{"compound": "FeSi-type cobalt monosilicide", "system": "+3% uniaxial strain along [111]", "method": "WC", "strain-induced change in total energy [meV atom⁻¹]": 8.815, "uniaxial stress σ (positive in tension) [GPa]": 8.781}
{"compound": "HfAg2", "space_group": "P6/mmm", "method": "r2SCAN meta-GGA", "calculated E_gap [eV]": 0.00}
{"compound": "ordered Sc0.75Al0.25N", "space_group": "C2/m", "system": "-0.75% biaxial strain in the (001) plane", "method": "vdW-DF2", "cell volume per atom [Å3/atom]": 11.1}
{"compound": "GaAl5N6", "space_group": "P3m1", "system": "-1% uniaxial strain along [0001]", "method": "HSE06 hybrid DFT", "calculated E_g^dir [eV]": 4.699}
{"compound": "La2NbAsO8", "space_group": "I-4m2", "system": "+2% biaxial strain in the (100) plane", "method": "HSE06 hybrid DFT", "calculated E_g^dir [eV]": 5.958}
{"compound": "SrSnSSe", "space_group": "Pmm2", "method": "HSE06 hybrid DFT", "lattice parameter a [Å]": 4.244, "lattice parameter b [Å]": 6.024, "lattice parameter c [Å]": 4.457, "density [g/cm3]": 4.625, "average nearest-neighbor distance [Å]": 2.871}
{"compound": "Ba2Zn2BiSbF2", "space_group": "P4mm", "method": "r2SCAN meta-GGA", "cell volume per atom [Å3/atom]": 24.6}
{"compound": "ZnPb5Se6", "space_group": "C2/m", "method": "r2SCAN meta-GGA", "min. optical phonon freq. at Γ (imag. as negative) [cm-1]": -76.93}